RPBE//rev-vdW-DF2 predicts that the reaction SiH3CH3* → CH3* + SiH3* on Si-terminated tetragonal WSi2(112) precovered with 6.4 Br per nm² (1.24 nm² cell) (remark: the layer has a lower arrangement that the search missed; the surface itself rearranges; the layer rearranges into a higher form than its reference, and a lower one may exist; only an estimate, as no saddle converged) has an energy of the transition state relative to the gas-phase reactant of 3.66 eV and an energy of the transition state less that on the clean surface, both relative to the gas of 2.06 eV.